[r²SCAN] silicon (space group Fd-3m), brittle cleavage on a (111) plane containing an interstitial fluorine layer, 1.95 F atoms/nm² (1 per 4 primitive in-plane cells), charge-neutral supercell, cleavage plane between atomic layers 2.36 Å apart, F in the crystal prior to cleavage: Bader charge on F = -0.97 e, shortest fluorine-silicon distance = 1.771 Å, expansion perpendicular to the sheet = 0.20 Å
[CCSD(T)//ωB97X-D3(BJ)] the gas-phase dissociation SiMe2(NC4H8) → SiMe2 + NC4H8, ligand: pyrrolidino (remark: not checked against measurements): BDE(0 K) = 2.89 eV
[r2SCAN+rVV10] hydroxylated monoclinic ZrO2(-111), with 4.5 bridging OH per nm², etch step *Zr + *OH + HF(g) + HF(g) → *Zr-F + HF(g) + H2O(g) (HF turning OH into H2O, with a second HF as the proton's relay), 1.33 nm² cell (remark: not checked against measurements; no saddle was found; the barrier from the intact adsorbed state is unknown): transition-state energy relative to the initial state of the path = 0.00 eV, highest overall barrier between any state and a later state, with the desorption step counted = 1.99 eV
[RPBE//rev-vdW-DF2] CH3CH(CH3)NH* → CH3CH(CH3)N* + H* on the Al-terminated θ-CuAl2(001) surface (remark: not checked against measurements): reaction energy E_rxn, non-interacting separate adsorbates = -0.12 eV